compound  system  method  remark  ionization energy of occupied level 11, counted from the highest, degenerate levels grouped [eV]  ionization energy of occupied level 12, counted from the highest, degenerate levels grouped [eV]  ionization energy of occupied level 13, counted from the highest, degenerate levels grouped [eV]  ionization energy of occupied level 14, counted from the highest, degenerate levels grouped [eV]  ionization energy of occupied level 15, counted from the highest, degenerate levels grouped [eV]  ionization energy of occupied level 16, counted from the highest, degenerate levels grouped [eV]
gaseous 2-C4F8  name: (E)-octafluoro-2-butene  G0W0@ωB97X-D3(BJ)//ωB97X-D3(BJ)  not checked against measurements  20.8  21.0  21.4  22.7  24.1  25.6